First-principles data

Task: estimate the LAK on r2SCAN geometries result for an O atom (bonded to 3 In and 1 Ga at 1.88 to 2.64 Å) in reduced-density amorphous InGaZnO4 (ρ = 4.75 g cm⁻³) (quenched, defect-free, sample ID 6) (remark: such values missed their lab check; a learned potential made the glass).
Answer: oxygen-17 quadrupolar coupling C_Q 1.21 MHz